Computed values

Within r2SCAN+D3(BJ)-ATM, chalcopyrite copper indium disulfide is found to have a computed minimum vertical band gap of 0.395 eV. Measurements on CuInS2 (I-42d) find a band gap of 1.55 eV (chalcopyrite).
Within r²SCAN, Hf4SnPbAs6 (I-42m) (+1.6% biaxial strain in the (100) plane) (remark: doubtful) is found to have a DOS within ~0.4 eV of EF of 0.396 states/eV per atom and a strain energy per atom of 7.951 meV atom⁻¹.
Within LAK, CaSc2Ru (P4/mmm) is found to have a V/N of 24.9 Å^3/atom.
Within DD-RSH-CAM, MgCd4SSe4 (Imm2) is found to have a computed electronic band gap of 2.33 eV.
B2 VRu (+3% biaxial strain in the (110) plane, other dimensions held) was studied in HSE06, where its DOS within ~0.2 eV of EF equals 1.199 states/eV per atom, its avg. Fermi velocity vF equals 3.902 10⁵ m/s, its strain energy per atom equals 38.57 meV atom⁻¹ and its direction-averaged in-plane stress σip (positive for tension) equals 14.91 GPa.
In4NPAs2 (P3m1) (+3% biaxial strain in the (10-10) plane) was studied in GFN1-xTB (tight binding), where its strain energy per atom equals 12.02 meV atom⁻¹ and its direction-averaged in-plane stress σip (positive for tension) equals 2.552 GPa.
Li2PtSn (F-43m) was studied in HSE06, where its V/N equals 15.6 Å^3/atom.
PdAlSn (F-43m) was studied in HSE06 (remark: doubtful: it includes the strain energy of another functional's geometry), where its PdAl2–PdSn2 mixing energy (Fm-3m endmembers as reference) equals -8.692 meV atom⁻¹.